Calculated properties

compound	symmetry	system	theory	remark	result
(100) facet of LiF	-	ligand transfer F* + HCl → Cl* + HF, which hands Cl to a top Li atom (originally bonded to 5 F), 1.18 nm² cell	HSE06-D3(BJ)//r2SCAN+rVV10	not checked against measurements	adsorption energy before reaction (negative if bound) -0.38 eV; reaction energy (from the separated reactants to the separated products) 0.10 eV; reaction energy (from the separated reactants to the adsorbed products, before desorption) -0.27 eV; desorption energy of the gaseous product 0.37 eV
acid dissociation [In(C5H7O2)(H2O)4]²⁺ ⇌ [In(C5H7O2)(OH)(H2O)3]⁺ + H⁺ in water	-	ligand, in any protonation state: acetylacetonate	LC-ωPBE-D3(BJ)/SMD//B3LYP-D4 with no outer waters and a literature proton hydration energy	the same calculation in ωB97M-V/SMD missed its lab check; the method's mean absolute error on like measurements is 4.1 log units; a structure keeps a stray imaginary mode	pKa at 25 °C 2.8
aqueous conversion of [Ta(C4H5NO4)(OH)3] (distorted octahedral, singlet, ligand bound by 1 amine N and 2 carboxyl O) to [Ta(C4H6NO4)(OH)4] (octahedral, singlet, ligand bound by 2 carboxyl O, protonated at amine N)	-	balanced by liquid water; ligand, in any protonation state: L-aspartate	PBE0-D3(BJ)/SMD//B3LYP-D4 with no outer waters	not checked against measurements	standard Gibbs energy change at 25 °C 19.6 kJ/mol
TiO2:Te (rutile, 2 Te_Ti in 8 f.u.)	-	one quasi-random cell, stress-free, space group Cm	r2SCAN+rVV10	not checked against measurements	effective coordination number of Te 4.6; largest displacement of Te from its ideal site 0.23 Å; largest displacement of O from its ideal site 0.39 Å
Ti4P3	I-43d	r2SCAN structure	LAK + Boltzmann transport with a constant mean free path	the same calculation in r2SCAN missed its lab check	ordinary weak-field Hall coefficient at 295 K (negative if electron-like) -3.39 ×10⁻¹⁰ m³/C
ZnInGaO4	R3m	substitutional Er impurity at the Ga site (Er_Ga), ordered model, neutral, averaged over directions	PBEsol (partly with r2SCAN force constants) + T-matrix and Boltzmann transport	the same calculation in r2SCAN missed its lab check; the real, disordered material conducts heat much less well	lattice thermal conductivity at 300 K (1e17 defects/cm³) 23.2 W/(m K); lattice thermal conductivity at 300 K (1e18 defects/cm³) 23.1 W/(m K); lattice thermal conductivity at 300 K (1e19 defects/cm³) 22.5 W/(m K); lattice thermal conductivity at 300 K (1e20 defects/cm³) 19.1 W/(m K); lattice thermal conductivity at 300 K (1e21 defects/cm³) 11.8 W/(m K)
Ru at the Σ5 (210)[001] symmetric tilt grain boundary in fcc Cu	-	substituting for Cu 2.6 Å from the boundary plane, one solute atom per 0.86 nm²	r²SCAN	this method missed its lab check	segregation energy from a substitutional site in bulk Cu (negative if bound) 0.06 eV
Si(111), with one Cl on each top Si atom	-	etch step (*Si)SiCl3 + *Si-Cl → *Si-*Si + SiCl4(g), where the two that stay were already bonded before the step (SiCl4 leaving, with a neighbour's Cl; once the site has reacted with 2 HCl), 1.15 nm² cell	transition-state theory on HSE06-D3(BJ)//r2SCAN+rVV10	r2SCAN+rVV10 missed its lab check on barriers; includes the strain of a crowded layer	log10 of the rate constant of crossing the barrier in s⁻¹ (25 °C) 6.3; log10 of the rate constant of crossing the barrier in s⁻¹ (250 °C) 9.5; log10 of the rate constant of crossing the barrier in s⁻¹ (600 °C) 11.2
gas-phase ion-pair formation e⁻ + SiEt3 → SiEt2⁻ + C2H5⁺ + e⁻	-	-	CCSD(T)//ωB97X-D3(BJ)	not checked against measurements	thermochemical threshold energy at 0 K 10.03 eV
amorphous SiO2 with 4.1 OH per nm²	-	reaction C5H9O2* + H2 → tBuCOOH + H* at a full inhibitor layer of pivalic acid (bound by tBuCOOH + OH* → C5H9O2* + H2O; 2.8 per nm²), 1.45 nm² cell, gas at 10 Pa	transition-state theory on r2SCAN+rVV10	this method missed its lab check on layers' densities and losses; one patch of a glass that a learned potential made; the loss may only thin the layer; the slab has a lower form	log10 of the net rate per site in s⁻¹, ignoring competing reactions (150 °C) -19.8; log10 of the net rate per site in s⁻¹, ignoring competing reactions (250 °C) -15.6; log10 of the net rate per site in s⁻¹, ignoring competing reactions (350 °C) -12.7; log10 of the net rate per site in s⁻¹, ignoring competing reactions (450 °C) -10.7
PH3 on a distorted clean cubic TaN(100) surface	-	coverage 0.65 per nm², intact	RPA@PBEsol//r2SCAN+rVV10	not checked against measurements; the program warned about an electronic state; the thin slab distorts; the surface is metastable, as it has a lower form	adsorption energy (negative if bound) -0.85 eV
4H-SiC	-	Pt interstitial defect (Pt_i), net spin 1 μB at charge +1 and 0 μB at charge 0	r²SCAN	such values missed their lab check	emission width at 0 K (electron capture at charge +1) 0.39 eV
[Ni(CN)(H2O)5]+ in water	-	octahedral, triplet, ligand bound by 1 C; ligand, in any protonation state: cyanide	B3LYP-D4/C-PCM with 12 explicit outer waters	-	mean bond length from Ni to the ligand's C 2.036 Å; mean bond length from Ni to water 2.134 Å; number of hydrogen bonds donated to the outer waters 10; number of hydrogen bonds accepted from the outer waters 7
polar orthorhombic (Pca21) ZrO2 with Si on 6.25% of the cation sites, with the dopants filling adjacent cation planes in turn, normal to the polar phase's b axis	-	stress-free, Zr30Si2O64 cell, single domain, axis 1 the long one and 3 along the polarization as counted from fluorite	r²SCAN	not checked against measurements	elastic constant C11 287 GPa; elastic constant C22 357 GPa; elastic constant C33 367 GPa; elastic constant C23 131 GPa; elastic constant C13 93 GPa; elastic constant C12 114 GPa
monoclinic As2Te3	-	substitutional B impurity at the Te site (B_Te), on the 4i site with 3 As neighbours at a mean 2.80 Å	HSE	this charge state isn't settled	distance from the B atom to its nearest neighbour, As (charge +3) 2.02 Å; displacement of the B atom from the lattice site (charge +3) 2.65 Å; distance from the B atom to its nearest neighbour, As (charge +1) 2.05 Å; displacement of the B atom from the lattice site (charge +1) 2.58 Å
wurtzite-phase AlN	-	(0001) film at +2% biaxial strain, single domain	r2SCAN+rVV10	not checked against measurements	piezoelectric constant e33 1.90 C/m²; piezoelectric constant e31 -0.49 C/m²; piezoelectric constant e15 -0.18 C/m²; piezoelectric constant e31,f of a clamped film -1.10 C/m²